DFT results

harmonic transition-state theory on optB88-vdW//rev-vdW-DF2 gives the reaction ScCp2Cl* + SiCl3* → ScCp2* + SiCl4* on Sc/Si-terminated ScSi(010) (axes c < a < b) (remark: the same calculation in rev-vdW-DF2 missed its lab check on barriers; the path's real top is probably higher; only an estimate, as no saddle converged; a reactant or product has no intact minimum) a base-10 logarithm of the per-site forward rate constant in s⁻¹ at 200 °C and unit coverages of -5.0, a base-10 logarithm of the per-site forward rate constant in s⁻¹ at 300 °C and unit coverages of -1.9 and a base-10 logarithm of the per-site forward rate constant in s⁻¹ at 400 °C and unit coverages of 0.2. harmonic transition-state theory on r2SCAN+rVV10//rev-vdW-DF2 predicts that HCHO(ads) → CH2(ads) + O(ads) on Rh(111) at a Cl precoverage of 6.0 nm⁻² (simulation cell of 1.01 nm² in the surface plane) (remark: the same calculation in rev-vdW-DF2 missed its lab check on clean surfaces' barriers; the slab's lower magnetic state isn't used) has a log10 of the forward rate coefficient in s⁻¹ at 200 °C of -2.1, a log10 of the forward rate coefficient in s⁻¹ at 300 °C of 0.3, a log10 of the forward rate coefficient in s⁻¹ at 400 °C of 2.1, a base-10 logarithm of the per-site reverse rate constant in s⁻¹ at 300 °C and unit coverages of 2.2 and a log10(reaction probability per collision from the gas) at 300 °C, site blocking by the layer ignored of -9.1. harmonic transition-state theory on optB88-vdW//rev-vdW-DF2 predicts that the reaction CF3C(O)O* → CF2C(O)O* + F* on Ir(100) (remark: the same calculation in rev-vdW-DF2 missed its lab check on barriers) has a log10 of the forward rate coefficient in s⁻¹ at 200 °C of 0.2, a log10 of the forward rate coefficient in s⁻¹ at 300 °C of 2.4, a log10 of the forward rate coefficient in s⁻¹ at 400 °C of 4.0 and a base-10 logarithm of the per-site reverse rate constant in s⁻¹ at 300 °C and unit coverages of 2.3. harmonic transition-state theory on RPBE//rev-vdW-DF2 gives the reaction TiCpCl3* → TiCpCl2* + Cl* on Al-terminated γ-TiAl(110) precovered with 3.7 CH3CH(CH2)CH3 per nm² (simulation cell of 1.37 nm² in the surface plane) (remark: the surface itself rearranges; the barrier may be too high, as the path starts above the reactants' lowest state; the layer rearranges into a higher form than its reference, and a lower one may exist; may include a further rebuilding of the surface; may be too fast, as any rise to the separated fragments isn't counted; the reactant is unbound in this method, so this means little) a log10 of the forward rate coefficient in s⁻¹ at 200 °C of -7.0, a log10 of the forward rate coefficient in s⁻¹ at 300 °C of -3.5 and a log10 of the forward rate coefficient in s⁻¹ at 400 °C of -1.0. harmonic transition-state theory on optB88-vdW//rev-vdW-DF2 gives (CH3)3CNH2* + O* → (CH3)3CNH* + OH* on Mo(110) (10.7 O/nm² precoverage) (simulation cell of 1.12 nm² in the surface plane) (remark: the same calculation in rev-vdW-DF2 missed its lab check on clean surfaces' barriers; the layer has a lower arrangement that the search missed; the layer rearranges into a higher form than its reference, and a lower one may exist; may be too fast, as any rise to the separated fragments isn't counted) a base-10 logarithm of the per-site forward rate constant in s⁻¹ at 200 °C and unit coverages of 1.1, a base-10 logarithm of the per-site forward rate constant in s⁻¹ at 300 °C and unit coverages of 3.1 and a base-10 logarithm of the per-site forward rate constant in s⁻¹ at 400 °C and unit coverages of 4.5. harmonic transition-state theory on r2SCAN+rVV10//rev-vdW-DF2 predicts that the reaction Ti(N(CH3)2)2Cl2* → Ti(CH3NCH2)(N(CH3)2)Cl2* + H* on Si-terminated C54-TiSi2(111) precovered with 7.3 CH3 per nm² (simulation cell of 1.36 nm² in the surface plane) (remark: the same calculation in rev-vdW-DF2 missed its lab check on clean surfaces' barriers; the surface itself rearranges; the layer rearranges into a lower form than its reference; an adsorbed state may be short-lived; the layer has a lower arrangement that the search missed; counts from the reactant's rearranged layer; may include a further rebuilding of the surface; may be too fast, as any rise to the separated fragments isn't counted) has a log10 of the forward rate coefficient in s⁻¹ at 200 °C of -3.5, a log10 of the forward rate coefficient in s⁻¹ at 300 °C of -0.8 and a log10 of the forward rate coefficient in s⁻¹ at 400 °C of 1.2. harmonic transition-state theory on r2SCAN+rVV10//rev-vdW-DF2 gives the SiHCl3* → SiHCl2* + Cl* step on Ni-terminated δ-Ni2Si (100) (indexed with b < a < c) bearing a precoverage of 22.9 Ni per square nanometre (simulation cell of 1.05 nm² in the surface plane) (remark: the same calculation in rev-vdW-DF2 missed its lab check on clean surfaces' barriers; may include the slab's own magnetism; an adsorbed state may be short-lived; it may split as it lands; the saddle is mainly another motion than the bond's breaking) a log10 of the forward rate coefficient in s⁻¹ at 200 °C of 8.9, a log10 of the forward rate coefficient in s⁻¹ at 300 °C of 9.5 and a log10 of the forward rate coefficient in s⁻¹ at 400 °C of 9.9. harmonic transition-state theory on rev-vdW-DF2 gives the reaction HfH(Cp)* → HfH* + (Cp)* on Hf/N-terminated HfN(100) (remark: this method missed its lab check on barriers) a log10 of the forward rate coefficient in s⁻¹ at 200 °C of -6.7, a log10 of the forward rate coefficient in s⁻¹ at 300 °C of -3.2, a log10 of the forward rate coefficient in s⁻¹ at 400 °C of -0.7 and a base-10 logarithm of the per-site reverse rate constant in s⁻¹ at 300 °C and unit coverages of 7.1. harmonic transition-state theory on r2SCAN+rVV10//rev-vdW-DF2 gives the reaction Si(CH3)3(OC(CH3)(CHC(CH3)(O)))* → acac* + Si(CH3)3* on Co(0001) (acac: acetylacetonate) (remark: the same calculation in rev-vdW-DF2 missed its lab check on barriers) a log10 of the forward rate coefficient in s⁻¹ at 200 °C of 0.7, a log10 of the forward rate coefficient in s⁻¹ at 300 °C of 2.7, a log10 of the forward rate coefficient in s⁻¹ at 400 °C of 4.1, a base-10 logarithm of the per-site reverse rate constant in s⁻¹ at 300 °C and unit coverages of 1.4 and a log10 of the reactive sticking coefficient at 300 °C of 0.0. harmonic transition-state theory on optB88-vdW//rev-vdW-DF2 predicts that the elementary step SiH4* → SiH3* + H* on the Si termination of NbSi2(10-12) at 9.1 nm⁻² Cl precoverage (simulation cell of 1.53 nm² in the surface plane) (remark: the same calculation in rev-vdW-DF2 missed its lab check on clean surfaces' barriers; the surface itself rearranges; an adsorbed state may be short-lived; the layer has a lower arrangement that the search missed; the layer rearranges into a higher form than its reference, and a lower one may exist; the search may have missed a lower arrangement of the layer; may include a further rebuilding of the surface; the barrier may be far too high, as the top wasn't joined to the reactant; no saddle, as the path falls straight to the products) has a log10 of the forward rate coefficient in s⁻¹ at 200 °C of 3.2, a log10 of the forward rate coefficient in s⁻¹ at 300 °C of 4.4 and a log10 of the forward rate coefficient in s⁻¹ at 400 °C of 5.2. harmonic transition-state theory on optB88-vdW//rev-vdW-DF2 gives the loss of one H atom from adsorbed CHCHCHCHCHO to the Pt(111) surface, leaving CHCHCHCHCO* and H* (remark: the same calculation in rev-vdW-DF2 missed its lab check on barriers) a log10 of the forward rate coefficient in s⁻¹ at 200 °C of 7.8, a log10 of the forward rate coefficient in s⁻¹ at 300 °C of 8.6, a log10 of the forward rate coefficient in s⁻¹ at 400 °C of 9.2 and a base-10 logarithm of the per-site reverse rate constant in s⁻¹ at 300 °C and unit coverages of 4.4. harmonic transition-state theory on RPBE//rev-vdW-DF2 gives dissociation of adsorbed O2 into 2 adsorbed O on Ru(0001) precovered with 3.1 N,N'-dimethylacetamidinate per nm² (1.59 nm² cell, Me-amd: N,N'-dimethylacetamidinate) a log10 of the forward rate coefficient in s⁻¹ at 200 °C of 12.2, a log10 of the forward rate coefficient in s⁻¹ at 300 °C of 12.3, a log10 of the forward rate coefficient in s⁻¹ at 400 °C of 12.4 and a base-10 logarithm of the per-site reverse rate constant in s⁻¹ at 300 °C and unit coverages of -15.6. harmonic transition-state theory on optB88-vdW//rev-vdW-DF2 gives the reaction Ni(acac)* → Ni* + acac* on Ni/Si-terminated NiSi(010) (axes b < a < c) (acac: acetylacetonate) (remark: the same calculation in rev-vdW-DF2 missed its lab check on barriers; the surface itself rearranges; no saddle was found on the path) a log10 of the forward rate coefficient in s⁻¹ at 200 °C of 6.9, a log10 of the forward rate coefficient in s⁻¹ at 300 °C of 8.3, a log10 of the forward rate coefficient in s⁻¹ at 400 °C of 9.2 and a base-10 logarithm of the per-site reverse rate constant in s⁻¹ at 300 °C and unit coverages of -3.3. harmonic transition-state theory on rev-vdW-DF2 predicts that the reaction CH3CHCH2* → CH3CHCH* + H* on Al/Cu-terminated θ-CuAl2(101) (remark: this method missed its lab check on barriers) has a log10 of the forward rate coefficient in s⁻¹ at 200 °C of 3.7, a log10 of the forward rate coefficient in s⁻¹ at 300 °C of 5.3, a log10 of the forward rate coefficient in s⁻¹ at 400 °C of 6.5, a base-10 logarithm of the per-site reverse rate constant in s⁻¹ at 300 °C and unit coverages of 2.3 and a log10 of the reactive sticking coefficient at 300 °C of -8.6. harmonic transition-state theory on RPBE//rev-vdW-DF2 gives SiH2I2* → SiHI2* + H* on Mo3Si(110), Si-terminated, 3.7 N(CH3)2 nm⁻² precoverage (simulation cell of 1.35 nm² in the surface plane) (remark: the layer rearranges into a higher form than its reference, and a lower one may exist; the search may have missed a lower arrangement of the layer; the reactant is unbound in this method, so this means little) a log10 of the forward rate coefficient in s⁻¹ at 200 °C of 9.4, a log10 of the forward rate coefficient in s⁻¹ at 300 °C of 10.1 and a log10 of the forward rate coefficient in s⁻¹ at 400 °C of 10.5. harmonic transition-state theory on rev-vdW-DF2 gives the reaction AlCpCl2* → AlCl2* + (Cp)* on Al-terminated D023-ZrAl3(110) (remark: this method missed its lab check on barriers) a log10 of the forward rate coefficient in s⁻¹ at 200 °C of 9.4, a log10 of the forward rate coefficient in s⁻¹ at 300 °C of 10.0, a log10 of the forward rate coefficient in s⁻¹ at 400 °C of 10.5, a base-10 logarithm of the per-site reverse rate constant in s⁻¹ at 300 °C and unit coverages of 10.5 and a log10 of the reactive sticking coefficient at 300 °C of 0.0. harmonic transition-state theory on optB88-vdW//rev-vdW-DF2 gives the dissociation of adsorbed SiF4 into adsorbed SiF3 and F on the Co/Si-terminated CoSi2(110) surface (remark: the same calculation in rev-vdW-DF2 missed its lab check on barriers) a log10 of the forward rate coefficient in s⁻¹ at 200 °C of 2.3, a log10 of the forward rate coefficient in s⁻¹ at 300 °C of 3.9, a log10 of the forward rate coefficient in s⁻¹ at 400 °C of 5.1, a base-10 logarithm of the per-site reverse rate constant in s⁻¹ at 300 °C and unit coverages of 0.7 and a log10 of the reactive sticking coefficient at 300 °C of -8.6. harmonic transition-state theory on optB88-vdW//rev-vdW-DF2 gives PF* → F* + P* on tetragonal MoSi2(110) (Mo/Si-terminated) (remark: the same calculation in rev-vdW-DF2 missed its lab check on barriers; the saddle is mainly another motion than the bond's breaking) a log10 of the forward rate coefficient in s⁻¹ at 200 °C of 10.8, a log10 of the forward rate coefficient in s⁻¹ at 300 °C of 11.1, a log10 of the forward rate coefficient in s⁻¹ at 400 °C of 11.3 and a base-10 logarithm of the per-site reverse rate constant in s⁻¹ at 300 °C and unit coverages of -1.1. harmonic transition-state theory on rev-vdW-DF2 predicts that the reaction Sc(Me-amd)3* → Sc(CH3NC(CH3)NCH2)(Me-amd)2* + H* on Al/Sc-terminated Al3Sc(111) precovered with 2.0 Me-amd per nm² (2.03 nm² cell, Me-amd: N,N'-dimethylacetamidinate) (remark: this method missed its lab check on clean surfaces' barriers; the layer rearranges into a higher form than its reference, and a lower one may exist; may be too fast, as any rise to the separated fragments isn't counted) has a log10 of the forward rate coefficient in s⁻¹ at 200 °C of -0.1, a log10 of the forward rate coefficient in s⁻¹ at 300 °C of 1.4 and a log10 of the forward rate coefficient in s⁻¹ at 400 °C of 2.5. harmonic transition-state theory on optB88-vdW//rev-vdW-DF2 predicts that the reaction Al(iPr-amd)(C2H5)* → Al(C2H5)* + iPr-amd* on Al/Cu-terminated η2-CuAl(001) (axes b < c < a) (iPr-amd: N,N'-diisopropylacetamidinate) (remark: the same calculation in rev-vdW-DF2 missed its lab check on barriers; a much lower path may exist) has a log10 of the forward rate coefficient in s⁻¹ at 200 °C of 0.9, a log10 of the forward rate coefficient in s⁻¹ at 300 °C of 3.4, a log10 of the forward rate coefficient in s⁻¹ at 400 °C of 5.1 and a base-10 logarithm of the per-site reverse rate constant in s⁻¹ at 300 °C and unit coverages of 4.3. harmonic transition-state theory on optB88-vdW//rev-vdW-DF2 gives H2O(a) + I(a) → HI(a) + OH(a) on Ni2Al3(10-11) (Al-terminated) (remark: the same calculation in rev-vdW-DF2 missed its lab check on barriers; a lower minimum lies just before the saddle) a base-10 logarithm of the per-site forward rate constant in s⁻¹ at 200 °C and unit coverages of 5.9, a base-10 logarithm of the per-site forward rate constant in s⁻¹ at 300 °C and unit coverages of 7.1 and a base-10 logarithm of the per-site forward rate constant in s⁻¹ at 400 °C and unit coverages of 7.9. harmonic transition-state theory on optB88-vdW//rev-vdW-DF2 predicts that bond cleavage in Al(CH3)2Cl* yielding Al(CH3)2* and Cl* on the Al/Rh-terminated (110) facet of RhAl decorated with Rh adatoms at 15.8 nm⁻² (simulation cell of 1.01 nm² in the surface plane) (remark: the same calculation in rev-vdW-DF2 missed its lab check on clean surfaces' barriers; an adsorbed state may be short-lived; it may split as it lands; may be too fast, as any rise to the separated fragments isn't counted) has a log10 of the forward rate coefficient in s⁻¹ at 200 °C of 10.0, a log10 of the forward rate coefficient in s⁻¹ at 300 °C of 10.4 and a log10 of the forward rate coefficient in s⁻¹ at 400 °C of 10.7. harmonic transition-state theory on RPBE//rev-vdW-DF2 gives surface decomposition of MoOI4* to MoI4* + O* on the Si termination of Mo5Si3(110) (remark: the barrier may be far too high, as the path may not begin at the reactant's lowest pose) a log10 of the forward rate coefficient in s⁻¹ at 200 °C of 4.0, a log10 of the forward rate coefficient in s⁻¹ at 300 °C of 5.6, a log10 of the forward rate coefficient in s⁻¹ at 400 °C of 6.6, a base-10 logarithm of the per-site reverse rate constant in s⁻¹ at 300 °C and unit coverages of 2.1 and a log10 of the reactive sticking coefficient at 300 °C of 0.0. harmonic transition-state theory on r2SCAN+rVV10//rev-vdW-DF2 gives the reaction Ru(acac)2(CO)2* → Ru(CH3C(O)CC(CH3)O)(acac)(CO)2* + H* on Al-terminated RuAl(100) (acac: acetylacetonate) (remark: the same calculation in rev-vdW-DF2 missed its lab check on barriers; the barrier may be far too high, as the path may not begin at the reactant's lowest pose) a log10 of the forward rate coefficient in s⁻¹ at 200 °C of -1.2, a log10 of the forward rate coefficient in s⁻¹ at 300 °C of 1.1 and a log10 of the forward rate coefficient in s⁻¹ at 400 °C of 2.7. harmonic transition-state theory on optB88-vdW//rev-vdW-DF2 gives the elementary step SiBr2CH3* → SiBrCH3* + Br* on the Si-terminated ZrSi2(021) surface, axes c < a < b (remark: the same calculation in rev-vdW-DF2 missed its lab check on barriers; the saddle has no imaginary mode on a rigid slab; further bonds break past the saddle) a log10 of the forward rate coefficient in s⁻¹ at 200 °C of 9.4, a log10 of the forward rate coefficient in s⁻¹ at 300 °C of 10.0, a log10 of the forward rate coefficient in s⁻¹ at 400 °C of 10.4 and a base-10 logarithm of the per-site reverse rate constant in s⁻¹ at 300 °C and unit coverages of 4.6. harmonic transition-state theory on rev-vdW-DF2 predicts that the reaction H2* + I* → HI* + H* on Si/Ti-terminated Ti5Si3(0001) (remark: this method missed its lab check on barriers; the program warned about an electronic state; the barrier may be too low, as DFT didn't follow the whole path) has a base-10 logarithm of the per-site forward rate constant in s⁻¹ at 200 °C and unit coverages of -15.5, a base-10 logarithm of the per-site forward rate constant in s⁻¹ at 300 °C and unit coverages of -10.7, a base-10 logarithm of the per-site forward rate constant in s⁻¹ at 400 °C and unit coverages of -7.4 and a base-10 logarithm of the per-site reverse rate constant in s⁻¹ at 300 °C and unit coverages of -1.0. harmonic transition-state theory on RPBE//rev-vdW-DF2 predicts that AlH(CH3)2* → AlH(CH3)* + CH3* on the Al/Ni-terminated NiAl(110) surface with 1.2 iPr-dad nm⁻² preadsorbed (1.64 nm² cell, iPr-dad: 1,4-diisopropyl-1,4-diazabutadiene) has a log10 of the forward rate coefficient in s⁻¹ at 200 °C of 3.0, a log10 of the forward rate coefficient in s⁻¹ at 300 °C of 4.6, a log10 of the forward rate coefficient in s⁻¹ at 400 °C of 5.7, a base-10 logarithm of the per-site reverse rate constant in s⁻¹ at 300 °C and unit coverages of 10.8 and a log10(reaction probability per collision from the gas) at 300 °C, site blocking by the layer ignored of -6.6.